rev-vdW-DF2 run on AlH2Cl on θ-CuAl2(101), Al/Cu termination finished: minimum adsorbate–surface Al–Cu distance = 2.42 Å, shortest Al(adsorbate)–Al(surface) bond length = 2.75 Å, minimum adsorbate–surface H–Al distance = 1.77 Å, length of the Al–Cl bond in the adsorbed state = 2.12 Å, longest Al-H bond length in the adsorbate = 1.75 Å